Simulation summary

Crystal & Space group & Case & Method & Remark & Spin-spin contribution to the zero-field splitting D [MHz] & Magnitude of the transverse zero-field splitting from dipolar spin-spin coupling alone [MHz] \\
\hline
theta-aluminium oxide & #12 & (N$_{\mathrm{O}}$–V$_{\mathrm{Al}}$) defect complex, charge 0, spin 1, on the Al site with 4 O at a mean 1.77 Å and the O site with 3 Al at a mean 1.83 Å, about Cs symmetry & PBEsol on HSE06 geometries & such values missed their lab check; not corrected for spin contamination & 34139 & 208 \\
cubic C (carbon) & #227 & (B$_{\mathrm{C}}$–Mg$_{\mathrm{C}}$) defect complex, q = +1, S = 1, approx. C3v & HSE06 & such values missed their lab check; not corrected for spin contamination & 2410 & 0.00 \\
2H-aluminum nitride & - & (B$_{\mathrm{Al}}$–N$_{\mathrm{i}}$) defect complex, charge q = +1, electron spin 1, symmetry ≈ Cs & r2SCAN on HSE06 geometries & such values missed their lab check; the ground state is unsure; not corrected for spin contamination & 17224 & 189 \\
3C-SiC & F-43m & Zn on Si's site, 3C polytype, charge +1, spin 3/2, about Td symmetry & r2SCAN on HSE06 geometries & such values missed their lab check; not corrected for spin contamination; values under 150 MHz may be the supercell's & 0.00 & 0.00 \\
c-boron nitride & - & (C$_{\mathrm{N}}$–V$_{\mathrm{B}}$) defect complex, q = 0, S = 1, approx. C3v & r2SCAN on HSE06 geometries & such values missed their lab check; not corrected for spin contamination & 4788 & 0.00 \\
diamond cubic silicon & - & (Bi$_{\mathrm{Si}}$–V$_{\mathrm{Si}}$) defect complex, q = -1, S = 1, approx. C3v & PBEsol on HSE06 geometries & such values missed their lab check; not corrected for spin contamination & 384 & 0.00 \\